Computed values

formula; space group; theory; result
LiSbTeO6; P-31c; r2SCAN; "slope of E_g versus pressure 14.5 meV/GPa; calculated volumetric deformation potential of the energy gap -0.79 eV; calculated V(∂E_g^dir/∂V) -0.65 eV; bulk modulus under hydrostatic loading 54.8 GPa"
CaMgOS; Pca21; r2SCAN; "slope of E_g versus pressure -23.4 meV/GPa; calculated volumetric deformation potential of the energy gap 1.77 eV; calculated V(∂E_g^dir/∂V) 2.06 eV; bulk modulus under hydrostatic loading 75.4 GPa"
bazirite (ZrBaSi₃O₉); -; r2SCAN; "slope of E_g versus pressure 48.0 meV/GPa; calculated volumetric deformation potential of the energy gap -5.26 eV; calculated V(∂E_g^dir/∂V) -5.71 eV; bulk modulus under hydrostatic loading 109 GPa"
BeB₂C₂; Pmmn; r2SCAN; "slope of E_g versus pressure -16.8 meV/GPa; calculated volumetric deformation potential of the energy gap 2.91 eV; calculated V(∂E_g^dir/∂V) 2.92 eV; bulk modulus under hydrostatic loading 173 GPa"
Pt₄SrP₆; C2/c; r2SCAN; "slope of E_g versus pressure 1.0 meV/GPa; calculated volumetric deformation potential of the energy gap -0.15 eV; calculated V(∂E_g^dir/∂V) -0.94 eV; bulk modulus under hydrostatic loading 154 GPa"
SnMnAg₂S₄; I4̄; r2SCAN; "slope of E_g versus pressure 10.2 meV/GPa; calculated volumetric deformation potential of the energy gap -0.59 eV; calculated V(∂E_g^dir/∂V) -0.59 eV; fractional change in magnetic moment per fractional change in volume 0.08; bulk modulus under hydrostatic loading 57.6 GPa"
Ca2Ni3O8; C2/m; r2SCAN+U; "slope of E_g versus pressure 8.3 meV/GPa; calculated volumetric deformation potential of the energy gap -1.21 eV; calculated V(∂E_g^dir/∂V) -1.23 eV; bulk modulus under hydrostatic loading 146 GPa"
GeSbSe; Pnna; r2SCAN+rVV10; "slope of E_g versus pressure -123 meV/GPa; calculated volumetric deformation potential of the energy gap 2.46 eV; calculated V(∂E_g^dir/∂V) 2.65 eV; bulk modulus under hydrostatic loading 20.1 GPa"